Calculated properties

## NiMgSiO4 (Pnma, orthorhombic), at T = 300 K
r2SCAN+U results
intragranular κ_lat along the a axis (grain size 100 nm): 5.0 W m⁻¹ K⁻¹
intragranular κ_lat along the b axis (grain size 100 nm): 7.5 W m⁻¹ K⁻¹
grain-interior phonon thermal conductivity parallel to c at 100 nm grain size: 7.9 W m⁻¹ K⁻¹

## cassiterite (tin dioxide), at T = 300 K
r2SCAN results
intragranular κ_lat along the a axis (grain size 100 nm): 20 W m⁻¹ K⁻¹
intragranular κ_lat along the b axis (grain size 100 nm): 20 W m⁻¹ K⁻¹
grain-interior phonon thermal conductivity parallel to c at 100 nm grain size: 31 W m⁻¹ K⁻¹

## Mg30CdZnO32 (P4/mmm), at 300 K
r2SCAN results
intragranular κ_lat along the a axis (grain size 100 nm): 9.7 W m⁻¹ K⁻¹
intragranular κ_lat along the b axis (grain size 100 nm): 9.7 W m⁻¹ K⁻¹
grain-interior phonon thermal conductivity parallel to c at 100 nm grain size: 9.2 W m⁻¹ K⁻¹

## ordered Mg0.5Hg0.5S (P-4m2, tetragonal), at T = 300 K
r2SCAN results
intragranular κ_lat along the a axis (grain size 100 nm): 2.5 W m⁻¹ K⁻¹
intragranular κ_lat along the b axis (grain size 100 nm): 2.5 W m⁻¹ K⁻¹
grain-interior phonon thermal conductivity parallel to c at 100 nm grain size: 0.85 W m⁻¹ K⁻¹